DFT results

acid hydrolysis of the Si–N bond in the silicon nitride cluster model Si(NH₂)F₂-NHSiH₃ by H₃O⁺ in aqueous solution, 3 additional explicit water molecules, 1 M etchant, associative mechanism; r2SCAN-D4/SMD//B3LYP-D4 (remark: this method missed its lab check; in ωB97M-V/SMD it lies below a neighboring minimum, so is no barrier from that side); ΔG of TS2 vs. separated reactants (H transfer, 25 °C): -20.4 kJ mol⁻¹
rutile SnO₂, Mg(Sn) defect, charge +1, spin 3/2, about Cs symmetry, nucleus: Sn with 6 O at 2.06 to 2.10 Å, 4.26 Å from the atom with the most spin, mean of 2 alike; PBEsol on HSE06 geometries (remark: a lower, rearranged state exists; the ground state is unsure; not a gapped ground state in this method; the isotropic part lacks core polarization); ¹¹⁹Sn isotropic hyperfine parameter: 12.6 MHz; axial component b of the tin-119 hyperfine tensor (A∥ = A_iso + 2b): -0.25 MHz
V_O–2H complex near the interface of a-HfO₂ on a-InGaZn₄O₇, 1.8 Å into the a-HfO₂ from interface 1; HSE06 (remark: one site in one model; one charge is only metastable; the passivant doesn't stay bonded at the defect; this method missed its lab check); Fermi level above the amorphous InGaZn₄O₇ VBM at which charge states +4 and +2 have equal formation energy: 3.10 eV
an α-In2Se3-type monolayer of Ga2Se3, at -4% biaxial strain, in a form that is polar, but stacked as AbBaC, on the polar form's lattice; r2SCAN+rVV10 (remark: not checked against measurements); relative energy with respect to the polar structure: 17.50 meV per 5-atom cell
the reaction WI* → W* + I* on Si-terminated tetragonal WSi2(112); harmonic transition-state theory on r2SCAN+rVV10//rev-vdW-DF2 (remark: the same calculation in rev-vdW-DF2 missed its lab check on barriers); log10 k_fwd (s⁻¹) at 200 °C: -6.0; log10 k_fwd (s⁻¹) at 300 °C: -2.8; log10 k_fwd (s⁻¹) at 400 °C: -0.5; log10 of the reverse rate constant in s⁻¹ at 300 °C, per site at unit coverages: 6.5
low (α) cristobalite SiO₂(101) with 4.9 nm⁻² single silanols, after F substitution of 3.7 nm⁻² OH, 1.63 nm² surface cell; rev-vdW-DF2//r2SCAN+rVV10; vacuum-level shift ΔE_vac from the unmodified surface, with the slab-interior potential as reference: 0.65 eV
clean Ge(001) 2×1, neutral Si atom on Ge's site, 1.28 nm² surface cell; r2SCAN+rVV10 (remark: this method missed its lab check); E(top layer) − E(layer 9): 0.23 eV; E_seg(9→2), negative = favourable: 0.05 eV; third-layer segregation energy between the dimer rows, referenced to the ninth layer, negative if favourable: 0.03 eV; E(layer 3, under a dimer row) − E(layer 9): -0.01 eV; layer-9-to-layer-4 segregation energy, inter-row position, negative values favour segregation: 0.04 eV; segregation energy from layer 9 to layer 4 (beneath a dimer row), negative if favorable: -0.03 eV
gaseous Ni(MeCp)H, name: hydrido(methylcyclopentadienyl)nickel; PBE0-D3(BJ)//ωB97X-D3(BJ) (remark: not checked against measurements; the double hybrid and the other functionals disagree); electron affinity (vertical): 0.88 eV; AEA: 1.09 eV
amorphous InGaZnO4, O atom (neighbours Ga at 1.87 Å (which has 4 O), Zn at 1.96 Å (4 O), Zn at 2.14 Å (4 O), Ga at 2.24 Å (5 O)), defect-free, quenched sample 6, 1 eV broadening, energy scale calibrated to ZnO's measured peak; r2SCAN with half a core hole (remark: such values missed their lab check; a learned potential made the glass); oxygen K-edge photoabsorption onset (defined by σ reaching 0.25 Mb): 532.50 eV; O K-edge XAS intensity-weighted average energy (IWAE, 528–548 eV): 538.60 eV; position of the 1st of 3 absorption peaks at the O K edge: 534.9 eV; O K-edge XAS peak position (peak 2 of 3): 539.2 eV; hν at O K-edge XAS peak 3 of 3: 544.0 eV
sulfur interstitial in the subsurface region of Ru(0001), most stable subsurface site at depths of 2.15 to 4.3 Å, 1.7 S per nm²; rev-vdW-DF2 (remark: metastable, as a structure with a displaced host atom lies lower); S vibrational frequency (lowest of three modes, frozen lattice): 435 cm⁻¹; wavenumber ν̃ of the second highest of three localised sulfur vibrations in a static lattice: 471 cm⁻¹; vibrational wavenumber of S in the frozen host (highest of its three modes): 473 cm⁻¹
Si, Cᵢ-Sb(Si) associate, charge +2, spin 1/2, about Cs symmetry, nucleus: Si with 4 Si at 2.33 to 2.36 Å, 3.36 Å from the atom with the most spin, mean of 2 alike; PBEsol on HSE06 geometries (remark: another electronic state than HSE06's; the isotropic part lacks core polarization); Fermi-contact hyperfine coupling a for silicon-29: -6.36 MHz; anisotropic ²⁹Si hyperfine constant b (A∥ = a + 2b): -2.67 MHz
amorphous In-Ga-Zn-O (In:Ga:Zn = 1:3:2), O atom (bonded to 1 In and 2 Ga; 3.34 Å from the defect) at interstitial H (charge -1; as a hydroxyl; nearest metals Zn at 2.4 Å, In at 2.7 Å, Ga at 2.7 Å, Zn at 2.7 Å and In at 2.8 Å); r²SCAN (remark: not checked against measurements; a learned potential made the glass; metals trap two of the electrons, and in HSE06 such forms are almost never as stable as charge +1; includes a lasting rearrangement of the glass; without the cell's charged background, about 0.2 eV higher per unit of positive charge; with the core hole its sign may differ); O 1s binding energy shift in the initial-state approximation, relative to the O mean in the pristine film: 0.44 eV; initial-state oxygen 1s core-electron binding energy minus that of the same atom without the defect: -0.17 eV
β-Si₃N₄(0001) with 6.0 OH/nm² and 6.0 NH/nm², reaction Ru(chd)(CO)3 → Ru(chd)(CO)2* + CO (Ru(chd)(CO)3 = tricarbonyl(1,3-cyclohexadiene)ruthenium), 1.50 nm² supercell; r2SCAN+rVV10 (remark: this method missed its lab check on barriers; the slab has a lower form); barrier height measured from the adsorbed state: 1.54 eV; saddle-point energy relative to the isolated reactants: 0.85 eV
abstraction MoO₂F₂(g) + CH₃(g) → MoO₂F(g) + CH₃F(g); transition-state theory with Eckart tunneling on ωB97M-V//ωB97X-D3(BJ) (remark: not checked against measurements); log10 P_rxn (per collision, T = 100 °C, high-pressure limit): -18.4; log10 P_rxn (per collision, T = 200 °C, high-pressure limit): -15.4; log10 P_rxn (per collision, T = 300 °C, high-pressure limit): -13.4; log10 P_rxn (per collision, T = 400 °C, high-pressure limit): -11.9
TaN (P-6m2), suspended (0001)-oriented film, 0.72 nm in thickness,, conduction along [1-100] at 300 K, ordered array of 6.7 oxygen adatoms per nm² on the upper face of 5 atomic layers ending in tantalum on both sides; PBEsol on rescaled r2SCAN geometries (remark: not checked against measurements; a slightly lower magnetic state may exist); width-normalised ballistic conductance for a chemical potential shift of -0.2 eV: 7.58 G₀/nm; width-normalised ballistic conductance for a chemical potential shift of -0.1 eV: 7.75 G₀/nm; width-normalised ballistic conductance for a chemical potential shift of +0.1 eV: 6.40 G₀/nm; width-normalised ballistic conductance for a chemical potential shift of +0.2 eV: 5.38 G₀/nm
Pca21-phase Hf₀.₅Zr₀.₅O₂ with yttrium on 6.25% of its cation sites, 1.56% of its O sites vacant to compensate and a further 3.12% vacant without compensation, fully relaxed, one Hf₁₅Zr₁₅Y₂O₆₁ special quasirandom structure (SQS), single-domain, x_1 along the long axis and x_3 along P, with P referenced to fluorite; r2SCAN+rVV10; clamped-ion term e33^(0): 0.58 C m⁻²; internal-strain term of e33: -2.28 C m⁻²; C33 (clamped-ion): 417 GPa